Simulation summary

H4Mn2P2SO9 [P1], close pair | HSE (remark: not the ground state; doubtful: it includes the strain energy of another functional's geometry) | pair interaction energy (negative = attractive) 0.119 eV
TaW4N5 [Cm], Mo substituting for W (site 1 of 2), 1 in 12 | r²SCAN | a 4.975 Å | unit cell dimension b 14.36 Å | unit cell dimension c 2.881 Å | ⟨d⟩ from the doped site to its 6 NNs 2.229 Å | volume change per atom -0.029 %
rhombohedral NaNdSe2 [R-3m] | r²SCAN (remark: doubtful: the cell isn't fully relaxed) | V/N 27.2 Å3/atom
monoclinic Mg2Zn2TeSe3 [Cm] | SevenNet-0 (machine-learned potential) | V/N 26.8 Å3/atom
orthorhombic In2Al3PSb4 [Imm2] | HSEsol | computed maximum gap around the Fermi energy 0.901 eV | computed HOMO-LUMO gap 0.901 eV
AuCu6In [P-6m2], neutral Cu vacancy (site 2 of 2), 24-atom cell, from the pure elements | rSCAN (remark: doubtful: it includes the strain energy of another functional's geometry) | E_f 0.72 eV
TaPd3 [P63/mmc], (10-11) surface, 13.2 Å film | r²SCAN | mean nearest-neighbor separation 2.650 Å | slab thickness between the outermost nuclei 12.62 Å | closest atom–atom distance 2.484 Å
orthorhombic K2MgH3F [Immm], (100)-oriented surface, 9.9 Å slab | SOGGA (remark: doubtful: it includes the strain energy of another functional's geometry) | surface formation energy 0.39 J/m²
trigonal CsVMo2O8 [P-3m1], (10-10)-oriented surface, 9.8 Å slab | HISS | net magnetic moment μ 0.17 Bohr magnetons per atom
HfZr5N5 [C2/m], (100) surface, 4.8 Å film | GGA-PBEsol | D(E) averaged from about 0.2 eV below to about 0.2 eV above EF 0.665 states/eV per atom
tetragonal MgHf2Ga9 [P4/mmm], Ga(Hf)^× center, 24 atoms per supercell | GGA-PBEsol | D(E) averaged from about 0.4 eV below to about 0.4 eV above EF 0.405 states/eV per atom
monoclinic Ti2Te3 [C2/m], (100)-oriented surface, 6.0 Å slab | HSE | computed band gap 0.44 eV